## SiGeC$_{2}$ [P-4m2], neutral antisite Ge on the C sublattice (next to 2 Ge and 2 Si), simulation box of 32 atoms
HSE06 hybrid DFT results
calculated widest gap near the Fermi level: 0.832 eV
calculated gap between filled and empty levels: 0.832 eV

## GaAl$_{2}$P$_{2}$As [P1], neutral vacant P site (site 2 of 4), simulation box of 24 atoms
DFT (PBE) results
remark: doubtful: the moment doesn't fit the electron count, so bands are partly filled on this k-mesh
calculated widest gap near the Fermi level: 0.208 eV
calculated gap between filled and empty levels: 0.000 eV

## ScAl$_{2}$N$_{3}$ [P6$_{3}$mc]
MS2 results
calculated widest gap near the Fermi level: 3.478 eV
calculated gap between filled and empty levels: 3.478 eV

## GeSi3O8 [Immm], Ag substituting for Si (site 1 of 2), 1 in 9
PBE0 results
remark: doubtful
calculated widest gap near the Fermi level: 3.076 eV
net spin moment of the cell: 0.000 μB
largest spin moment on one atom: 0.000 μB

## ZnTiAs$_{2}$S$_{8}$ [C2], P substitutional on S (site 1 of 4), 12.5% P doping
SCAN results
calculated widest gap near the Fermi level: 0.217 eV
calculated gap between filled and empty levels: 0.000 eV

## defect chalcopyrite zinc gallium sulfide, Al substitutional on Zn, site fraction 1/5
PBEsol+D3 results
calculated widest gap near the Fermi level: 2.351 eV
calculated gap between filled and empty levels: 0.000 eV

## In$_{3}$Al$_{5}$N$_{8}$ [Pm]
r2SCAN+D4 results
calculated widest gap near the Fermi level: 2.081 eV
calculated gap between filled and empty levels: 2.081 eV

## SiH [P-3m1]
mBJ results
calculated widest gap near the Fermi level: 3.085 eV
calculated gap between filled and empty levels: 3.085 eV